Calculated properties

HISS predicts that the InZnSc (11-20) surface (P6_3mc) (8.9 Å thick layer) has a density of electronic states g(E) within roughly 0.2 eV on either side of the Fermi level of 0.397 states/eV per atom.

DFT (PBEsol) predicts that the CoTi4Ge3 (101) surface (I4/mcm) (8.8 Å thick layer) has a density of electronic states g(E) within roughly 0.2 eV on either side of the Fermi level of 1.033 states/eV per atom.

hybrid DFT (HSE06) gives the (001) surface of Mg2YPd (Cmcm) (8.2 Å film) a density of electronic states g(E) within roughly 0.2 eV on either side of the Fermi level of 0.508 states/eV per atom.

hybrid DFT (HSE06) gives a (10-10) thin film of AlZn2PdY4 (~7 Å thick ({211} of the parent cubic lattice)) a density of electronic states g(E) within roughly 0.2 eV on either side of the Fermi level of 0.671 states/eV per atom.

WC gives a (100) film of Ca2Ir2In (about 10 Å thick (on the ordered crystal's own axes), with Ba for the outermost Ca) a density of electronic states g(E) within roughly 0.2 eV on either side of the Fermi level of 0.589 states/eV per atom.

DFT (r2SCAN) gives the (001) surface of MgRh4Ge6 (I-42m) (4.5 Å film) (remark: doubtful) a density of electronic states g(E) within roughly 0.2 eV on either side of the Fermi level of 0.651 states/eV per atom.

TM gives RuWB4 (P-6m2) a density of electronic states g(E) within roughly 0.2 eV on either side of the Fermi level of 0.325 states/eV per atom.

DFT (r2SCAN) predicts that the ZnCu2La3 (110) surface (P4/mmm) (7.7 Å thick layer) has a density of electronic states g(E) within roughly 0.2 eV on either side of the Fermi level of 0.938 states/eV per atom.

hybrid DFT (HSE06) predicts that the (111) surface of RuIr3 (Pm-3m) (8.8 Å film) (remark: doubtful) has a density of electronic states g(E) within roughly 0.2 eV on either side of the Fermi level of 0.831 states/eV per atom.

hybrid DFT (HSE06) gives a (110) thin film of ZnRhRuTi (thickness ≈ 8 Å) a density of electronic states g(E) within roughly 0.2 eV on either side of the Fermi level of 0.392 states/eV per atom.

DFT (PBEsol) gives the Zn2Ni6C (111) surface (Fm-3m) (12.5 Å thick layer) a density of electronic states g(E) within roughly 0.2 eV on either side of the Fermi level of 0.551 states/eV per atom.

DFT (r2SCAN) gives the (110) surface of CuGaGe (F-43m) (6.1 Å film) a density of electronic states g(E) within roughly 0.2 eV on either side of the Fermi level of 0.496 states/eV per atom.